At the PBEsol level, a (100)-oriented surface of GeSbV (space group P4/nmm, #129) (film thickness 7.2 Å) shows a ⟨dNN⟩ of 2.607 Å, a film thickness (nucleus to nucleus) of 5.559 Å and a separation of the closest pair of atoms of 2.500 Å.
At the r2SCAN level, a (110)-oriented surface of LaMgSi2 (space group I41/amd, #141) (film thickness 7.6 Å) shows a ⟨dNN⟩ of 2.616 Å, a film thickness (nucleus to nucleus) of 6.083 Å and a separation of the closest pair of atoms of 2.279 Å.